a single Fe adatom on Ta(110) | GGA-PBEsol (remark: the same calculation in r2SCAN+rVV10 missed its lab check on metal adatoms; functionals disagree on its spin) | energy change on adsorbing an isolated atom on the surface (negative if bound) -5.123 eV
α-quartz silicon dioxide, complex of a hafnium-for-silicon substitution and a hafnium-for-silicon substitution (HfSi–HfSi), charge -1, spin 1/2, about C1 symmetry, nucleus: O with 1 Si at 1.59 Å and 1 Hf at 1.96 Å, 4.62 Å from the atom with the most spin | HSE | site-projected net spin of p character (PAW sphere) 0.014 electrons
gaseous WO2Br, name: bromodioxotungsten | binary-encounter-Bethe (BEB) theory on G0W0 levels//ωB97X-D3(BJ) (remark: not checked against measurements) | σ<sub>max</sub> (total electron-impact ionization) 11.3 Å² | electron energy at which the ionization cross section peaks 80 eV
aqueous cleavage of the Si-Ge bond of Si(OH)-Ge at a corner of a ten-atom cage cut from silicon and capped with H, as on a (111) face, with Si elsewhere (a cluster model of SiGe) by HF, plus 3 explicit H2O, etchant conc. 1 M, proceeding associatively | ωB97M-V/SMD//B3LYP-D4 (remark: this method missed its lab check) | G<sub>rel</sub> of the reactant complex (RC) at 25 °C, with the infinitely separated reactants set to zero 19.2 kJ/mol | Gibbs energy change at 25 °C on going from the separated reactants to transition state 1 (Si-F formation accompanied by 2 H transfers) 58.5 kJ/mol | ΔG(INT1, adduct) at 25 °C relative to separated reactants 50.5 kJ/mol | Gibbs energy of the 2nd intermediate with respect to the infinitely separated reactants at 25 °C (bond ruptured, new group attached to the centre) 53.1 kJ/mol | ΔG<sub>PC</sub> relative to isolated reactants (T = 25 °C) -54.8 kJ/mol